Co₃Ge₂SeS in R3m was studied in r²SCAN (remark: doubtful: it includes the strain energy of another functional's geometry), where its enthalpy of mixing ΔH_mix from the R3̄m end members Co₃Ge₂Se₂ and Co₃Ge₂S₂ equals 7.332 meV per atom.